DFT results

[r²SCAN+SOC] Au3Hf2 (100) surface (space group P4/nmm), 3.5 Å thick film: average DOS within approximately ±0.2 eV of the Fermi level = 0.755 states/eV per atom
[LDA] CuIr2Si3Sr2 (010) surface (space group Amm2), 6.3 Å thick film: average DOS within approximately ±0.2 eV of the Fermi level = 0.546 states/eV per atom
[optB86b-vdW+SOC] U2AsN2 (space group P-3m1), (11-20) surface, 7.6 Å film (remark: doubtful: the cells may be in different spin or electronic states, so their differences needn't come from the stated change): average DOS within approximately ±0.2 eV of the Fermi level = 1.946 states/eV per atom, largest on-site spin moment = 1.036 μ_B, largest absolute orbital contribution to an atom's magnetic moment = 1.582 μ_B
[r²SCAN] Ni6Pd (11-20) surface (space group R-3m), 6.3 Å thick film: average DOS within approximately ±0.2 eV of the Fermi level = 1.192 states/eV per atom, spin polarization near E_F = -76.73 %, largest on-site spin moment = 0.944 μ_B